DFT results

Formula; Symmetry; Case; Method; Remark; Surface energy [J m⁻²]
VNbSi(0 0 1) slab; Pnma; 3.9 Å thick film; HSE06; doubtful: it includes the strain energy of another functional's geometry; 3.03
ZrGeO4(0 1 0) slab; P2_1/c; 4.7 Å thick film; MACE-MPA-0 (machine-learned potential); -; 0.88
Hg2Zn3S4Se; Cm; (010) surface, 5.9 Å film; BEEF-vdW; doubtful: it includes the strain energy of another functional's geometry; 0.36
AgNa4Cl5(11-20) slab; R-3m; 5.9 Å thick film; PET-MAD-S 1.6 (machine-learned potential); -; 0.40
AuLaAs(11-20) slab; P3m1; 4.4 Å thick film; HSE06; doubtful: it includes the strain energy of another functional's geometry; 0.89
YAuSi; P-6m2; (11-20) surface, 8.5 Å film; MS1; doubtful: it includes the strain energy of another functional's geometry; 1.46
CoCaF4(0 0 1) slab; I4_1/a; 10.9 Å thick film; CHGNet 0.3.0 (machine-learned potential); -; 0.32
Ba2PtCuZn6; R-3m; (10-10) surface, 7.6 Å film; r2SCAN; -; 0.85
La2FePdO6; R-3; (11-20) surface, 8.5 Å film; r2SCAN; not the ground state; 0.84
BPSe4(1 0 0) slab; I-4; 5.6 Å thick film; TM; -; 0.33
MgRb2HF3(1 0 0) slab; Immm; 4.0 Å thick film; HISS+SOC; doubtful: it includes the strain energy of another functional's geometry; 0.30
GaInNSb(1 0 0) slab; Pmn2_1; 11.5 Å thick film; r2SCAN; -; 0.24
CrNb4N5(0 0 1) slab; I4/m; 8.6 Å thick film; r2SCAN; -; 1.43
Hf4C3N; P4/mmm; (110) surface, 4.6 Å film; PET-MAD-S 1.6 (machine-learned potential); -; 1.87
CrTi3N4(11-20) slab; R-3m; 7.4 Å thick film; PBEsol; doubtful; 2.80
AuPd2La(0 0 1) slab; Pmma; 13.7 Å thick film; MACE-MPA-0 (machine-learned potential); -; 0.78